First-principles data

## ScZr₄Ru₅ in P4/mmm, No. 123, (110) face, t_film = 6.8 Å
vdW-DF-cx results
D(E) averaged from about 0.2 eV below to about 0.2 eV above EF: 1.022 states/eV per atom

## V₃Ru in Cmcm, No. 63, (001) face, t_film = 8.4 Å
vdW-DF3-opt1 results
D(E) averaged from about 0.2 eV below to about 0.2 eV above EF: 1.089 states/eV per atom

## La₂GaTe in R3̄m, No. 166, (112̄0) face, t_film = 8.6 Å
HSE06 hybrid DFT results
D(E) averaged from about 0.2 eV below to about 0.2 eV above EF: 0.527 states/eV per atom

## Mn5ZnGa2 in I4/mmm, (100) surface, 3.8 Å film
DFT (PBEsol) results
remark: doubtful
D(E) averaged from about 0.2 eV below to about 0.2 eV above EF: 0.858 states/eV per atom
spin polarisation in the vicinity of the Fermi level: -37.11 %
largest local spin magnetic moment μ_spin: 3.117 μB